Calculated properties

formula; space group; theory; result
LiCeI4; P2/m; HSE06; calculated band gap 3.11 eV
Sc2Se3; Fddd; HSE06 + spin-orbit coupling; "undoped Seebeck coefficient (a, 600 K) -148 μV/K; undoped Seebeck coefficient (c, 600 K) -34 μV/K"
Ga4In2Ca; Cmcm, no. 63; r²SCAN; energy above hull 33 meV/atom
Rh2CoV; P4/mmm, no. 123; r²SCAN + spin-orbit coupling; "orbital moments (spins along c, V) -0.015 μB; orbital moments (spins along c, Rh) 0.026 μB; orbital moments (spins along a, Rh) 0.027 μB"